DFT results

Compound & System & Functional & Remark & Result \\
\hline
an isolated pair of neutral V atoms & lowest electronic state found, relative to the separate atoms & scalar-relativistic PBE0 & not checked against measurements & pair interaction energy at an interatomic distance of 0.5 Å 998.3 eV; pair interaction energy at an interatomic distance of 0.6 Å 525.6 eV; pair interaction energy at an interatomic distance of 0.7 Å 279.8 eV; pair interaction energy at an interatomic distance of 0.8 Å 155.3 eV; pair interaction energy at an interatomic distance of 0.9 Å 88.38 eV; pair interaction energy at an interatomic distance of 1 Å 50.80 eV \\
an isolated pair of neutral F and Ne atoms & lowest electronic state found, relative to the separate atoms & scalar-relativistic PBE0 & not checked against measurements & pair interaction energy at an interatomic distance of 2.2 Å 0.059 eV; pair interaction energy at an interatomic distance of 2.4 Å 0.014 eV \\
isolated neutral Rb–Y atom pair & lowest electronic state found, relative to the separate atoms & scalar-relativistic r2SCAN & not checked against measurements & pair interaction energy at an interatomic distance of 2.2 Å 3.104 eV; pair interaction energy at an interatomic distance of 2.4 Å 1.521 eV; pair interaction energy at an interatomic distance of 2.6 Å 0.675 eV; pair interaction energy at an interatomic distance of 2.8 Å 0.191 eV; pair interaction energy at an interatomic distance of 3 Å -0.089 eV; pair interaction energy at an interatomic distance of 3.25 Å -0.258 eV \\
isolated neutral B–Ti atom pair & lowest electronic state found, relative to the separate atoms & scalar-relativistic ωB97M-V & not checked against measurements & pair interaction energy at an interatomic distance of 1.4 Å 0.965 eV; pair interaction energy at an interatomic distance of 1.5 Å -0.100 eV; pair interaction energy at an interatomic distance of 1.6 Å -0.652 eV \\
isolated neutral Ga–Ag atom pair & lowest electronic state found, relative to the separate atoms & scalar-relativistic LDA & not checked against measurements & pair interaction energy at an interatomic distance of 1.3 Å 38.35 eV; pair interaction energy at an interatomic distance of 1.4 Å 23.20 eV; pair interaction energy at an interatomic distance of 1.5 Å 13.61 eV; pair interaction energy at an interatomic distance of 1.6 Å 7.488 eV; pair interaction energy at an interatomic distance of 1.8 Å 1.054 eV; pair interaction energy at an interatomic distance of 2 Å -1.538 eV \\
isolated neutral V–Y atom pair & lowest electronic state found, relative to the separate atoms & scalar-relativistic Hartree-Fock & not checked against measurements & pair interaction energy at an interatomic distance of 0.25 Å 9379.2 eV; pair interaction energy at an interatomic distance of 0.3 Å 6210.6 eV; pair interaction energy at an interatomic distance of 0.35 Å 4219.3 eV; pair interaction energy at an interatomic distance of 0.4 Å 2899.6 eV; pair interaction energy at an interatomic distance of 0.45 Å 2071.5 eV; pair interaction energy at an interatomic distance of 0.5 Å 1529.0 eV \\
an isolated pair of neutral Ti and Kr atoms & lowest electronic state found, relative to the separate atoms & scalar-relativistic r2SCAN & not checked against measurements & pair interaction energy at an interatomic distance of 0.6 Å 781.9 eV; pair interaction energy at an interatomic distance of 0.7 Å 485.5 eV; pair interaction energy at an interatomic distance of 0.8 Å 310.1 eV \\
an isolated pair of neutral Li and In atoms & lowest electronic state found, relative to the separate atoms & scalar-relativistic ωB97M-V & not checked against measurements & pair interaction energy at an interatomic distance of 0.35 Å 863.0 eV; pair interaction energy at an interatomic distance of 0.4 Å 609.6 eV; pair interaction energy at an interatomic distance of 0.45 Å 444.3 eV; pair interaction energy at an interatomic distance of 0.5 Å 333.3 eV; pair interaction energy at an interatomic distance of 0.6 Å 200.6 eV; pair interaction energy at an interatomic distance of 0.7 Å 125.8 eV \\
isolated neutral Ne–Hg atom pair & lowest electronic state found, relative to the separate atoms & scalar-relativistic Hartree-Fock & not checked against measurements & pair interaction energy at an interatomic distance of 0.25 Å 7695.6 eV; pair interaction energy at an interatomic distance of 0.3 Å 4937.0 eV; pair interaction energy at an interatomic distance of 0.35 Å 3326.2 eV; pair interaction energy at an interatomic distance of 0.4 Å 2332.4 eV; pair interaction energy at an interatomic distance of 0.45 Å 1677.8 eV; pair interaction energy at an interatomic distance of 0.5 Å 1226.4 eV \\
isolated neutral Mg–Ca atom pair & lowest electronic state found, relative to the separate atoms & scalar-relativistic Hartree-Fock & not checked against measurements & pair interaction energy at an interatomic distance of 0.9 Å 107.1 eV; pair interaction energy at an interatomic distance of 1 Å 76.73 eV; pair interaction energy at an interatomic distance of 1.1 Å 54.48 eV; pair interaction energy at an interatomic distance of 1.2 Å 38.48 eV; pair interaction energy at an interatomic distance of 1.3 Å 27.42 eV; pair interaction energy at an interatomic distance of 1.4 Å 19.97 eV \\
isolated neutral Cs–Au atom pair & lowest electronic state found, relative to the separate atoms & scalar-relativistic MP2 & not checked against measurements & pair interaction energy at an interatomic distance of 1.8 Å 10.07 eV; pair interaction energy at an interatomic distance of 2 Å 3.048 eV; pair interaction energy at an interatomic distance of 2.2 Å -0.180 eV; pair interaction energy at an interatomic distance of 2.4 Å -1.733 eV \\
isolated neutral Na–Ni atom pair & lowest electronic state found, relative to the separate atoms & scalar-relativistic PBE0 & not checked against measurements & pair interaction energy at an interatomic distance of 0.15 Å 10415.0 eV; pair interaction energy at an interatomic distance of 0.2 Å 5930.4 eV; pair interaction energy at an interatomic distance of 0.25 Å 3753.1 eV; pair interaction energy at an interatomic distance of 0.3 Å 2509.9 eV; pair interaction energy at an interatomic distance of 0.35 Å 1683.5 eV; pair interaction energy at an interatomic distance of 0.4 Å 1159.0 eV \\
an isolated pair of neutral Ca and Tl atoms & lowest electronic state found, relative to the separate atoms & scalar-relativistic PBE0 & not checked against measurements; lacks spin-orbit coupling, which matters here & pair interaction energy at an interatomic distance of 1.6 Å 19.78 eV; pair interaction energy at an interatomic distance of 1.8 Å 9.871 eV; pair interaction energy at an interatomic distance of 2 Å 4.819 eV; pair interaction energy at an interatomic distance of 2.2 Å 2.193 eV; pair interaction energy at an interatomic distance of 2.4 Å 0.863 eV; pair interaction energy at an interatomic distance of 2.6 Å 0.230 eV \\
an isolated pair of neutral Sc and Au atoms & lowest electronic state found, relative to the separate atoms & scalar-relativistic Hartree-Fock & not checked against measurements & pair interaction energy at an interatomic distance of 0.7 Å 712.4 eV; pair interaction energy at an interatomic distance of 0.8 Å 417.9 eV; pair interaction energy at an interatomic distance of 0.9 Å 253.9 eV; pair interaction energy at an interatomic distance of 1 Å 159.1 eV; pair interaction energy at an interatomic distance of 1.1 Å 101.9 eV; pair interaction energy at an interatomic distance of 1.2 Å 66.24 eV \\
isolated neutral He–Y atom pair & lowest electronic state found, relative to the separate atoms & scalar-relativistic r2SCAN & not checked against measurements & pair interaction energy at an interatomic distance of 3.5 Å 0.046 eV \\
isolated neutral N–Mn atom pair & lowest electronic state found, relative to the separate atoms & scalar-relativistic ωB97M-V & not checked against measurements & pair interaction energy at an interatomic distance of 0.9 Å 30.37 eV; pair interaction energy at an interatomic distance of 1 Å 15.95 eV; pair interaction energy at an interatomic distance of 1.1 Å 7.653 eV; pair interaction energy at an interatomic distance of 1.2 Å 2.912 eV; pair interaction energy at an interatomic distance of 1.3 Å 0.424 eV; pair interaction energy at an interatomic distance of 1.4 Å -0.673 eV \\